Computed values

Y4RuCu2Zn (space group R-3m, no. 166), (11-20) face, slab thickness = 4.9 Å by HSE06 (remark: doubtful: it includes the strain energy of another functional's geometry) -> specific surface energy 1.05 J/m²
YbOBr (space group P4/nmm, no. 129), Cl atom occupying a Br lattice site (Cl_Br), site fraction 1/8 by HSE06+D3(BJ) (remark: 4f levels left out) -> calculated highest occupied to lowest unoccupied eigenvalue gap 5.565 eV
Au3Cu2 (space group C2/m) by HSE06 (remark: doubtful: it includes the strain energy of another functional's geometry) -> formation energy -0.05 eV/atom
PbCdS2 (space group P1, no. 1), Zn atom occupying a Cd lattice site (Zn_Cd) (site 3 of 3), site fraction 1/6 by N12 (remark: doubtful: it includes the strain energy of another functional's geometry) -> substitution energy E_sub 0.18 eV
Ba2CaWO6 (space group Fm-3m), (110) surface, 8.9 Å film by HISS+SOC -> E_vac − E_CBM 2.41 eV
Tl2SnTe5 (space group Fmmm, no. 69) by HISS (remark: doubtful: the k-mesh, or the interpolation on it, may be too coarse) -> calculated maximum gap around the Fermi energy 0.585 eV, calculated highest occupied to lowest unoccupied eigenvalue gap 0.585 eV; vs expt.: Tl2SnTe5 (phase not stated): band gap = 0.25 eV (Seebeck curve shape)
MgZn4Te5 (space group I-4m2), Cd substituting for Zn (site 1 of 2), 1 in 12 by SevenNet-0 (machine-learned potential) -> substitution energy E_sub 0.04 eV
SnPtS2Se2 (space group C2/m, no. 12) by PET-OMat-S+D3(BJ) (machine-learned potential) (remark: doubtful: it relaxed to a cell whose proportions differ from the given one's by over 8%) -> bulk modulus K 49 GPa